Simulation summary

## (101)-oriented α-cristobalite SiO2 with 4.9 single surface silanol groups per square nanometer, etch step (*O)3SiH + HF(g) → (*O)2SiHF + *OH (HF breaking the Si-O back bond), 1.63 nm² surface cell
HSE06-D3(BJ)//r²SCAN+rVV10 with a CCSD(T) cluster correction results
remark: not checked against measurements
reactant adsorption energy (negative if bound): -0.63 eV
E(product) − E(separated reactants): 0.09 eV

## Si(110) surface with each topmost Si atom bonded to one F atom, etch step (*Si)SiF3 + HF(g) → *SiH + SiF4(g) (HF breaking the last Si-Si back bond; once the site has reacted with 2 F2), 1.25 nm² surface cell
HSE06-D3(BJ)//r²SCAN+rVV10 with a CCSD(T) cluster correction results
remark: not checked against measurements
reactant adsorption energy (negative if bound): -0.17 eV

## H-covered Si0.75Ge0.25(001)-2×1, strained to the lattice of Si (−1.0%), reaction SiH4(g) + H* → SiH3* + H2(g) (exchange with a surface group; the molecule's Si atom gives one of its own H atoms to the leaving group, and takes the surface's) at a surface Si atom, 2.36 nm² cell
ωB97M-V//r²SCAN+rVV10 results
remark: not checked against measurements; one random arrangement of the alloy
adsorption energy before reaction (negative if bound): -0.27 eV
net reaction energy including product desorption, from separated reactants to separated products: -0.09 eV
energy change from separated reactants to products still adsorbed on the surface: -0.13 eV
desorption energy of the gaseous product: 0.03 eV

## β-Si3N4(0001) with 6.0 × 10^14 cm⁻² NH2 and 6.0 × 10^14 cm⁻² NH, etch step (*N)2(*NH)SiF + H2O(g) → (*N)(*NH)SiF(OH) + *NH (H2O breaking the Si-N back bond (to *N)), 1.50 nm² surface cell
ωB97M-V//r²SCAN+rVV10 with a CCSD(T) cluster correction results
remark: not checked against measurements
adsorption energy before reaction (negative if bound): -0.41 eV
E(product) − E(separated reactants): 0.41 eV

## hydroxylated wurtzite ZnO(0001), with 5.6 bridging OH per nm², reaction O-H* + Sn(iPr)(NMe2)3 → O-Sn(iPr)(NMe2)2* + HNMe2 (first ligand exchange), 1.08 nm² cell
HSE06-D3(BJ)//r²SCAN+rVV10 results
remark: not checked against measurements; the polar slab has an unscreened field
adsorption energy before reaction (negative if bound): -2.13 eV
net reaction energy including product desorption, from separated reactants to separated products: -1.76 eV
reaction energy at the most stable site found, from separated reactants to separated products: -2.13 eV
energy change from separated reactants to products still adsorbed on the surface: -2.36 eV
desorption energy of the gaseous product: 0.60 eV

## bare monoclinic HfO2(-111), reaction SiMe3Cl → SiMe3* + Cl* (dissociative adsorption), 1.31 nm² cell
rev-vdW-DF2//r²SCAN+rVV10 results
remark: not checked against measurements
adsorption energy before reaction (negative if bound): -0.70 eV
energy of the product relative to the separated reactants: -1.86 eV

## otherwise H-covered Ge(110), reaction B2H6(g) → BH3* + BH3(g) (dissociative adsorption) at two bonded surface atoms (bare Ge and bare Ge), 1.36 nm² cell
rev-vdW-DF2//r²SCAN+rVV10 results
remark: not checked against measurements
adsorption energy before reaction (negative if bound): -0.25 eV
net reaction energy including product desorption, from separated reactants to separated products: 1.07 eV
reaction energy at the most stable site found, from separated reactants to separated products: 1.17 eV

## otherwise H-passivated Si(001)-2×1 surface with rebonded SB steps, reaction SiH2Cl2(g) → SiHCl2* + H* (dissociative adsorption; SiHCl2 goes to the Ge atom and H to the Si atom) at two neighbouring rebonded atoms at a step's foot (bare Si and bare Ge), 4.73 nm² surface cell
rev-vdW-DF2//r²SCAN+rVV10 results
remark: not checked against measurements
adsorption energy before reaction (negative if bound): -0.60 eV
energy of the product relative to the separated reactants: -2.38 eV

## LaF3(0001), ligand transfer F* + Hacac → acac* + HF, which hands acac to a top La atom (originally bonded to 9 F), 1.33 nm² cell
ωB97M-V//r²SCAN+rVV10 results
remark: not checked against measurements
adsorption energy before reaction (negative if bound): -1.38 eV
net reaction energy including product desorption, relative to the separated reactants, for the lowest-energy surface form found: -0.13 eV

## bixbyite In2O3(111) with a bridging hydroxyl coverage of 3.4 OH/nm², reaction O-H* + GaEt3 → O-GaEt2* + C2H6 (first ligand exchange), 1.78 nm² surface cell
r²SCAN+rVV10 results
remark: not checked against measurements
adsorption energy before reaction (negative if bound): -1.63 eV
net reaction energy including product desorption, from separated reactants to separated products: -2.17 eV
reaction energy at the most stable site found, from separated reactants to separated products: -2.28 eV
energy change from separated reactants to products still adsorbed on the surface: -2.49 eV
desorption energy of the gaseous product: 0.32 eV

## 4H-polytype SiC(000-1) otherwise covered by H, reaction SiHCl3(g) → SiCl3* + H* (dissociative adsorption) at two neighbouring top atoms (bare C and bare C), 0.98 nm² surface cell
RPBE//r²SCAN+rVV10 results
remark: not checked against measurements
adsorption energy before reaction (negative if bound): 0.17 eV
energy of the product relative to the separated reactants: -3.22 eV

## fluorinated anatase TiO2(001), with 4.7 terminal F per nm², etch step HCl(g) → Cl (on 1 Ti) + H (on 1 O) (HCl splitting its H-Cl bond, starting over Ti and O), 1.28 nm² cell
r²SCAN+rVV10 results
remark: not checked against measurements
adsorption energy before reaction (negative if bound): -0.27 eV
E(product) − E(separated reactants): -0.68 eV

## clean (110) face of GaAs, reaction Al(CH3)3(g) → Al(CH3)2* + CH3* (dissociative adsorption; Al(CH3)2 goes to the Ga atom and CH3 to the As atom) at two top atoms that surface each other across a trough (bare Ga and bare As), 1.35 nm² surface cell
HSE06-D3(BJ)//r²SCAN+rVV10 results
remark: not checked against measurements
adsorption energy before reaction (negative if bound): -1.42 eV
energy of the product relative to the separated reactants: -0.19 eV

## clean (110) face of InP, reaction Zn(CH3)2(g) → ZnCH3* + CH3* (dissociative adsorption; ZnCH3 goes to the P atom and CH3 to the In atom) at two top atoms that surface each other across a trough (bare In and bare P), 1.47 nm² surface cell
RPBE//r²SCAN+rVV10 results
remark: not checked against measurements
adsorption energy before reaction (negative if bound): 0.31 eV
energy of the product relative to the separated reactants: -0.04 eV